Formula, Symmetry, System, Functional, Remark, Result
A-La₂O₃, -, "interstitial oxygen, net spin 0 μB at charge 0 and 1 μB at charge -1, in a metastable form at charge -1", HISS, one charge is never the lowest (negative U); such values missed their lab check, "Franck–Condon relaxation energy in charge state 0 after a vertical transition from charge state -1 1.08 eV; HR factor, q = 0, starting at the q = -1 geometry 31; effective harmonic phonon energy of the q = 0 potential energy curve in the 0/-1 configuration coordinate diagram 30 meV; effective harmonic phonon energy of the q = -1 potential energy curve in the 0/-1 configuration coordinate diagram 28 meV"
HfZrO4, Pc, "C on O's site next to interstitial H, on the O site with 1 Hf + 2 Zr neighbours at a mean 2.11 Å, net spin 0 μB at charge +3 and 1 μB at charge +2, in a metastable form at charge +2", HSE06 hybrid DFT, it has rearranged away from the named sites; one charge is never the lowest (negative U); such values missed their lab check, "Franck–Condon relaxation energy in charge state +3 after a vertical transition from charge state +2 2.64 eV; HR factor, q = +3, starting at the q = +2 geometry 38; effective harmonic phonon energy of the q = +3 potential energy curve in the +3/+2 configuration coordinate diagram 69 meV; Franck–Condon relaxation energy in charge state +2 after a vertical transition from charge state +3 2.29 eV; HR factor, q = +2, starting at the q = +3 geometry 50; effective harmonic phonon energy of the q = +2 potential energy curve in the +3/+2 configuration coordinate diagram 43 meV"